Calculations on the gas-phase dissociative electron attachment e⁻ + SiMe3(hfac) → SiMe3 + hfac⁻ (hfac: hexafluoroacetylacetonato) with B2GP-PLYP-D3(BJ)//ωB97X-D3(BJ) (remark: not checked against measurements) yield an Eth (thermochemical, 0 K) of 0.58 eV. Calculations on the gas-phase dissociative ionization e⁻ + Mg(EtCp)(NH2) → Mg(EtCp)⁺ + NH2 + 2 e⁻ with CCSD(T)//ωB97X-D3(BJ) (remark: not checked against measurements) yield an Eth (thermochemical, 0 K) of 10.02 eV. Calculations on the gas-phase ion-pair formation e⁻ + Ni(CO)(PH3) → Ni(PH3)⁻ (as loosely held pieces) + CO⁺ + e⁻ with r2SCAN-D4//ωB97X-D3(BJ) (remark: not checked against measurements; the double hybrid and the other functionals disagree; another form is lower in this method) yield an Eth (thermochemical, 0 K) of 16.31 eV. With B2GP-PLYP-D3(BJ)//ωB97X-D3(BJ), we obtain for the gas-phase dissociative ionization e⁻ + V(SMe)4 → V(SMe)3⁺ (rearranged) + SMe + 2 e⁻ (remark: not checked against measurements; spin-contaminated) an Eth (thermochemical, 0 K) of 10.19 eV. Calculations on the gas-phase dissociative electron attachment e⁻ + TeCl(NHtBu) → TeCl + NHtBu⁻ with ωB97M-V//ωB97X-D3(BJ) (remark: not checked against measurements) yield an Eth (thermochemical, 0 K) of 1.48 eV. Calculations on the gas-phase dissociative electron attachment e⁻ + Pd(allyl)2 → Pd(allyl)⁻ (rearranged) + allyl with CCSD(T)//ωB97X-D3(BJ) (remark: not checked against measurements) yield an Eth (thermochemical, 0 K) of 2.17 eV. Calculations on dissociative electron ionisation of an isolated GeCl3(NSi2H6) molecule into GeCl3⁺, neutral NSi2H6 and 2 outgoing electrons with CCSD(T)//ωB97X-D3(BJ) (remark: not checked against measurements) yield an Eth (thermochemical, 0 K) of 12.47 eV. With CCSD(T)//ωB97X-D3(BJ), we obtain for the gas-phase dissociative ionization e⁻ + AcOnBu → CH3CH2CH2CH2OCO + CH3⁺ + 2 e⁻ (parent molecule: butyl acetate) an Eth (thermochemical, 0 K) of 13.80 eV. With CCSD(T)//ωB97X-D3(BJ), we obtain for gas-phase negative ion formation via e⁻ + Nb(SiH3)F4 → Nb(SiH3)F3 + F⁻ (remark: not checked against measurements) an Eth (thermochemical, 0 K) of 1.93 eV. Calculations on gas-phase electron-impact loss of the acac ligand as a rearranged cation from BCl2(acac), leaving neutral BCl2 with 2 e⁻ in the final state (acac: acetylacetonato) with CCSD(T)//ωB97X-D3(BJ) (remark: not checked against measurements) yield an Eth (thermochemical, 0 K) of 14.11 eV. With CCSD(T)//ωB97X-D3(BJ), we obtain for the gas-phase dissociative ionization e⁻ + Si(nBu)F3 → Si(nBu)F2 + F⁺ + 2 e⁻ (remark: not checked against measurements) an Eth (thermochemical, 0 K) of 24.45 eV. With PBE0-D3(BJ)//ωB97X-D3(BJ), we obtain for the gas-phase dissociative electron attachment e⁻ + AlCl2(hmds) → AlCl(hmds) + Cl⁻ (hmds: bis(trimethylsilyl)amido) (remark: not checked against measurements) an Eth (thermochemical, 0 K) of 1.53 eV.